Simulation summary

We ran HSE06, on the structure from r²SCAN+D4 on ZrI2 (zirconium diiodide) [#194] and found that its electronic permittivity in HSE06 is 11.03. We ran HSE06 on Bi2F4S [#160] and found that its theoretical band gap is 3.26 eV. We ran r²SCAN on AlF5Mg [#15] and found that its electronic permittivity by r2SCAN is 1.92. We ran perturbation theory (r²SCAN) on Au3Sb4Y3 [#220] (temperature: 300, bands: hse06, carriers: electrons, doping: 19) and found that its electronic permittivity, as AMSET was given it is 22.6. When the (310) surface of VSi2 [F222] is calculated with r²SCAN, the surface energy is 2.15 J/m2. We ran HSE06 on CaLi2SiTe4 [#121] and found that its theoretical least direct gap is 1.12 eV. We ran r²SCAN+U on IrO4V [#12] and found that its magnetic moment is 0.00 μB/atom. When Mo2S4Se2Si [#14] is calculated with r²SCAN+rVV10, the volume is 22.6 Å³/atom. We ran r²SCAN on the (001) surface of ZrGe [Pnma] and found that its work function is 3.77 eV. When perovskite lanthanum indate is calculated with HSE06, the theoretical band gap is 4.34 eV. When O4TeZn [#13] is calculated with r²SCAN, the volume is 11.2 Å³/atom. We ran r²SCAN on the (100) surface of NaAu (sodium auride) [#225] (remark: perhaps lowered by a distortion) and found that its surface energy is 0.23 J/m2.